With r2SCAN, we obtain for Y<sub>2</sub>PtZn [P4/mmm, no. 123] a K<sub>0</sub> of 85 GPa.
With MACE-MPA-0 (machine-learned potential), we obtain for Cu<sub>3</sub>Ag<sub>6</sub>In<sub>2</sub> [C2/m, no. 12] (at the lattice parameters of Au<sub>3</sub>Ag<sub>6</sub>In<sub>2</sub>) a K<sub>0</sub> of 49 GPa.
With PBEsol, we obtain for W<sub>4</sub>Ni<sub>3</sub> [P6/mmm, no. 191] a K<sub>0</sub> of 299 GPa.
With r2SCAN, we obtain for Hf<sub>2</sub>PdSi<sub>2</sub> [C2/m, no. 12] a K<sub>0</sub> of 171 GPa.
When Fe (Im-3m) is measured, the bulk modulus is 160 GPa (bcc). Calculations on bcc Fe with SevenNet-l3i5 (machine-learned potential) yield a K<sub>0</sub> of 103 GPa.
Calculations on BeZn<sub>2</sub>SSe<sub>2</sub> [Imm2, no. 44] with PBEsol yield a K<sub>0</sub> of 74 GPa.
With PET-OMat-S (machine-learned potential), we obtain for Y<sub>3</sub>AlN [Pm-3m, no. 221] a K<sub>0</sub> of 84 GPa.
With PBEsol, we obtain for Ag<sub>2</sub>NiSnS<sub>4</sub> [I-4, no. 82] a K<sub>0</sub> of 70 GPa.
With PET-MAD-S 1.6 (machine-learned potential), we obtain for Hf<sub>2</sub>Nb<sub>2</sub>Ge<sub>3</sub> [C2/m, no. 12] a K<sub>0</sub> of 138 GPa.
With PET-MAD-S 1.6 (machine-learned potential), we obtain for CaSn2 [R-3m] a K<sub>0</sub> of 39 GPa.
Calculations on Ca<sub>2</sub>Pd<sub>2</sub>GaSn<sub>3</sub> [Cm, no. 8] with PET-OMat-S (machine-learned potential) yield a K<sub>0</sub> of 56 GPa.
With PBEsol, we obtain for Gd<sub>4</sub>SnPTe<sub>2</sub> [Imma, no. 74] (ordered C2/m structure with 62% unlike-atom pairs) a K<sub>0</sub> of 63 GPa.
Calculations on BeMg<sub>3</sub>S<sub>4</sub> [I-42m, no. 121] with PBEsol yield a K<sub>0</sub> of 66 GPa.
Calculations on In<sub>7</sub>GaN<sub>5</sub>As<sub>3</sub> [P3m1, no. 156] with PET-OMat-S+D3(BJ) (machine-learned potential) yield a K<sub>0</sub> of 85 GPa.
Calculations on HfScAl [P6<sub>3</sub>/mmc, no. 194] with HSE06 yield a K<sub>0</sub> of 94 GPa.
With SevenNet-l3i5 (machine-learned potential), we obtain for YIn<sub>3</sub>AlN<sub>5</sub> [Imm2, no. 44] a K<sub>0</sub> of 131 GPa.
Calculations on CaNiCl4 [I4/mcm] with MACE-MPA-0 (machine-learned potential) yield a K<sub>0</sub> of 35 GPa.
Calculations on LuZn<sub>2</sub>SbO<sub>6</sub> [R3, no. 146] with PBEsol yield a K<sub>0</sub> of 165 GPa.
With MACE-MPA-0 (machine-learned potential), we obtain for Co<sub>4</sub>Ga<sub>3</sub>Ge [R-3m, no. 166] (at the lattice parameters of Co<sub>4</sub>Ga<sub>3</sub>Sn) a K<sub>0</sub> of 108 GPa.
With PBEsol, we obtain for Al<sub>8</sub>Pb [I4/mmm, no. 139] (at the lattice parameters of Al<sub>8</sub>Ge) a K<sub>0</sub> of 105 GPa.
With SevenNet-0 (machine-learned potential), we obtain for Mg<sub>2</sub>TaS<sub>3</sub> [P-3m1, no. 164] a K<sub>0</sub> of 119 GPa.
With PET-OMat-S+D3(BJ) (machine-learned potential), we obtain for Al4C2SSe [I-4] a K<sub>0</sub> of 112 GPa.
Calculations on Nb3Cu [Cmmm] (on the lattice of V3Cu) with PBEsol yield a K<sub>0</sub> of 442 GPa.
With HSE06, we obtain for Pd<sub>2</sub>Ga [I4/mcm, no. 140] a K<sub>0</sub> of 146 GPa.